DFT results

A (001) slab of K3S4W (No. 62) was studied in r²SCAN, where its specific surface energy equals 0.24 J/m^2.
The (112) surface of HfCoP (Pnma) (no spin) was studied in r²SCAN, where its specific surface energy equals 2.20 J/m^2.
A (001) slab of CoMn2 (No. 139) was studied in r²SCAN, where its specific surface energy equals 1.90 J/m^2.
Within r²SCAN+rVV10, a (021) slab of Ag5BiCs12CuTe24V5 (No. 1) is found to have a specific surface energy of 0.23 J/m^2.
Within r²SCAN, a (110) slab of InLu2Si2 (No. 55) is found to have a specific surface energy of 0.91 J/m^2.
A (111) slab of AlAs2LiZn (No. 115) was studied in r²SCAN (remark: may be polar), where its specific surface energy equals 1.17 J/m^2.
Within r²SCAN, a (01-13) slab of Ni25Si9 (No. 147) (spin polarization neglected) is found to have a specific surface energy of 2.32 J/m^2.
Within r²SCAN+rVV10, the (01-12) surface of ZnGeTe2 (P3m1) is found to have a specific surface energy of 0.49 J/m^2.
Within r²SCAN, the (021) surface of Ba4Nb3F23 (Cc) (remark: perhaps lowered by a distortion) is found to have a specific surface energy of 0.40 J/m^2.
A (112) slab of Cd6Sb2Te4Zn (No. 5) was studied in r²SCAN+rVV10 (remark: may be polar), where its specific surface energy equals 0.47 J/m^2.
Within r²SCAN+rVV10, a (0001) slab of I6SnV2 (No. 162) is found to have a specific surface energy of 0.10 J/m^2.
Within r²SCAN+rVV10, the (02-21) surface of GaAl3Te5 (R32) (remark: may be polar) is found to have a specific surface energy of 0.39 J/m^2.
A (10-11) slab of C5TiW4 (No. 166) was studied in r²SCAN, where its specific surface energy equals 3.57 J/m^2.
Within r²SCAN, a (1-10) slab of Cu5InSe8Si2 (No. 1) is found to have a specific surface energy of 0.27 J/m^2.
A (11-21) slab of GeTe2 (No. 164) was studied in r²SCAN+rVV10, where its specific surface energy equals 0.38 J/m^2.
The (100) surface of NdVO4 (P21/c) was studied in r²SCAN, where its specific surface energy equals 0.61 J/m^2.